Task: estimate the DFT-r2SCAN result for AlB2N3 (Cmc21) (P = 8 GPa).
Answer: V/N 7 Å3/atom

Q: What does PET-MAD-S 1.6 (machine-learned potential) give for Li2Hg2PSb (R3m) (-0.5% uniaxial strain parallel to [1-100]) (remark: without LO-TO splitting)?
A: The ω_max(Γ) is 305 cm-1.

Task: estimate the PET-OMAD-S (machine-learned potential) result for Heusler ScPd2In (Fm-3m) (on the lattice of TiPd2In) (remark: without LO-TO splitting).
Answer: ω_max(Γ) 238 cm-1

Task: estimate the DFT-PBEsol result for Hf2ZrCu (P4/mmm).
Answer: Debye temperature derived from elastic moduli 267.7 K